Simulation summary

| crystal | symmetry | case | method | remark | result |
|---|---|---|---|---|---|
| hexagonal ScHBr2 | P63/mmc | - | hybrid DFT (HSE06) | - | computed direct gap E_g^dir 3.71 eV; computed band gap including spin-orbit coupling 3.49 eV |
| triclinic Sc5C2Cl9 | P-1 | - | DFT (r2SCAN) | - | net magnetic moment μ 0.00 μB per atom |
| Ba2CdAs2 | Cmc21 | - | hybrid DFT (HSE06) | - | computed direct gap E_g^dir 1.10 eV; computed band gap including spin-orbit coupling 1.05 eV |
| monoclinic La4Nd4O7S4 | Cm | - | DFT (r2SCAN) | 4f moments left out | net magnetic moment μ 0.00 μB per atom |
| monoclinic Pt2Bi3Sb | P21 | - | HSE06 with spin-orbit coupling | - | computed bandgap energy 0.00 eV |
| tetragonal CuMg2GaS4 | I-4 | - | DFT (r2SCAN) | - | computed bandgap energy 2.10 eV |
| (0001) rhombohedral Y2Ti2Co15 surface | R-3m | slab: large | DFT (r2SCAN) | - | fluorine adsorption energy calculated with the r²SCAN functional -2.198 eV |
| tetragonal Ba3Hf2O7 | I4/mmm | - | r²SCAN, without spin-orbit coupling, over all directions | - | CBM effective mass 0.66 m_e |
| Ba2HoCu2CoO7 | Pmmm | - | r²SCAN+U | - | cell volume per atom 13.3 Å^3/atom |
| cubic Pa15TaN16 | Im-3m | spin polarization neglected | DFT (r2SCAN) | - | formation energy -1.73 eV per atom |
| tetragonal Ba3Ga2O6 | I4/mmm | - | DFT (r2SCAN) | - | net magnetic moment μ 0.00 μB per atom |
| trigonal SrMg2Sb2 | P-3m1 | - | HSE06 with spin-orbit coupling where it matters, averaged at 300 K, over all directions | - | average effective mass of holes with the HSE06 hybrid functional 0.43 m_e |